Calculations on F on O's site in amorphous InGaZnO4 of low density (5.53 g/cm³) (at an O site originally bonded to Zn at 2.07 Å, In at 2.09 Å, In at 2.15 Å, Zn at 2.17 Å) with HISS (remark: a learned potential made the glass; not checked against measurements; one site in one model; includes a lasting rearrangement of the glass) yield a (-1/+1) CTL below the CBM of -0.34 eV.